First-principles data

Calculations on Na4FeAu3O8 (space group C2/m) with r²SCAN+U yield an E_form of -1.11 eV atom⁻¹.